Calculated properties

Calculations on the step running along the [001] direction on the (110) facet of Ta (Im-3m) (unreconstructed, monatomic step, from vicinal (310), terrace width 4.6 Å) with RPBE on rescaled PBEsol geometries (remark: the same calculation in r2SCAN+rVV10 missed its lab check) yield a step energy per repeat unit along the edge of 414 meV and a step energy per unit length of 124.0 meV/Å.
With r2SCAN+rVV10 on rescaled PBEsol geometries, we obtain for the step (edge ∥ [011]) on the (100) surface (Al termination) of NiAl (Pm-3m) (unreconstructed, one layer high, from the vicinal (3 -1 1) surface with terraces 6.1 Å wide, second lowest-energy edge termination in PBEsol at midway chemical potentials, whose least coordinated atom is Al with 6 neighbours, stoichiometric) (remark: this method missed its lab check) a step energy per repeat unit along the edge of 500 meV and a step energy per unit length of 123.7 meV/Å.
Calculations on the step running along the [001] direction on the (110) facet of RuAl (Pm-3m) (single-height step on vicinal (210) with 6.3 Å wide terraces, no reconstruction, PBEsol lowest-energy edge at midpoint chemical potentials, minimum coordination number 8 at Al, 0.5 extra Al atoms per repeat unit with respect to the bulk and terraces) with r2SCAN+rVV10 on rescaled PBEsol geometries (remark: this method missed its lab check; the unreconstructed terrace may be unstable against steps) yield a ledge energy per edge period with μ at the mean of its pure-element bounds of -267 meV, a step energy per unit length at chemical potentials midway between the pure-element limits of -89.6 meV/Å, a step formation energy per period in the Ru-rich limit (μ_Ru of pure Ru) of 83 meV and a step formation energy per period in the Al-rich limit (μ_Al of pure Al) of -617 meV.
With r2SCAN+rVV10 on rescaled PBEsol geometries, we obtain for the open [1-100] step on the (0001) surface of Ti (P6_3/mmc) (average of the two alternating single-layer steps on the unreconstructed stepped (11-24) surface with 2.9 Å wide terraces) (remark: this method missed its lab check; run without spin, though a magnetic state lies lower) a step energy per repeat unit along the edge of 681 meV and a step energy per unit length of 134.3 meV/Å.